DFT results

Q: What does r2SCAN+rVV10 give for In2Pa2Se5 in Cmce, no. 64?
A: The abs(m_spin) on Pa (SOC) is 0.77 μB.